DFT results

- AlIrTa [I4mm, No. 107]: r2SCAN meta-GGA calculated band-gap energy 0.00 eV
- ordered CdBr1.5Cl1.5 [C2, No. 5], at 1.5 GPa: DSH calculated band-gap energy 4.74 eV
- ordered In0.8Ga0.2P0.2As0.8 [R3m, No. 160]: HSE12 calculated band-gap energy 0.74 eV
- In2Ba3As4 [C2/m, No. 12]: SOGGA11-X calculated band-gap energy 2.02 eV
- dititanium carbide (Ti2C) [Cmcm, No. 63], on the lattice of Ti2O: GGA-PBEsol calculated band-gap energy 0.00 eV
- nitrous oxide (N2O) [Pnma, No. 62]: DD-RSH-CAM calculated band-gap energy 11.37 eV
- HfTiN [Cmmm]: HSEsol calculated band-gap energy 0.00 eV
- ordered AlAs0.2Sb0.8 [R3m, No. 160]: HSE06 hybrid DFT calculated band-gap energy 1.07 eV
- BaSr3Mg2Sb4 [Cm]: HSE06 hybrid DFT calculated band-gap energy 1.42 eV
- NiCo2Zr2 [Immm, No. 71]: HSE06 hybrid DFT (remark: doubtful: it relaxed to a cell whose proportions differ from the given one's by over 8%) calculated band-gap energy 0.00 eV
- Zn3Cd3Se2Te4 [Cm, No. 8], on the lattice of Cd3Zn3S2Te4: HSE06 hybrid DFT calculated band-gap energy 1.29 eV
- Ga2In2NAs3 [R3m, No. 160]: HSE06 hybrid DFT calculated band-gap energy 0.00 eV
- Ge2Sn4SiC [Amm2, No. 38], +1.6% uniaxial strain along [100], other dimensions held: DFT-LDA calculated band-gap energy 0.00 eV
- RbZnAuS2 [Cmme]: vdW-DF-C09 calculated band-gap energy 1.78 eV
- CuScTe2 [P-421m, No. 113]: HSE06 hybrid DFT calculated band-gap energy 1.00 eV
- Ca2MgTe3 [Cc]: vdW-DF-cx calculated band-gap energy 2.99 eV
- HgP2 [C2/m, No. 12]: HISS calculated band-gap energy 0.00 eV
- ordered CdS0.25Se0.5Te0.25 [P-4m2, No. 115], at 2 GPa: r2SCAN meta-GGA calculated band-gap energy 1.03 eV
- Pt4VMnTi2 [Cmmm, No. 65]: HISS calculated band-gap energy 0.00 eV
- BaHBrCl [Pm, No. 6]: optB88-vdW calculated band-gap energy 5.05 eV
- Al3BP3Sb [P3m1, No. 156], at 6 GPa: HSE06 hybrid DFT calculated band-gap energy 0.00 eV
- Zn3BeS2Se2 [Amm2, No. 38]: RS-DDH calculated band-gap energy 3.36 eV
- Au2BaSiTe3Se [P1, No. 1], -0.8% uniaxial strain along [100]: evGW0@r2SCAN calculated band-gap energy 1.62 eV
- vacancy-ordered double perovskite cesium hexachloroplumbate(IV) [Fm-3m, No. 225], on the lattice of Cs2GeCl6: MS2 calculated band-gap energy 1.97 eV
- As4SiS8 [F-43m, No. 216]: r2SCAN meta-GGA calculated band-gap energy 1.17 eV
- GaTi6C [R-3, No. 148]: HSE06 hybrid DFT calculated band-gap energy 0.00 eV
- HfZnO3 [R-3, No. 148]: WC calculated band-gap energy 3.83 eV
- LiClF6 [R-3, No. 148]: HSE06 hybrid DFT (remark: doubtful: it relaxed to a cell whose proportions differ from the given one's by over 8%) calculated band-gap energy 4.46 eV
- Ca4AsBiO [I4mm, No. 107]: HSE06 hybrid DFT calculated band-gap energy 1.75 eV
- PtB3 [P-6m2, No. 187]: HSE06 hybrid DFT calculated band-gap energy 0.00 eV
- Na2Ca2SeTeF2 [P4mm, No. 99]: HSE06 hybrid DFT calculated band-gap energy 2.36 eV
- ScRuCo2C [P4/mmm], -1% biaxial strain in the (001) plane: r2SCAN meta-GGA calculated band-gap energy 0.00 eV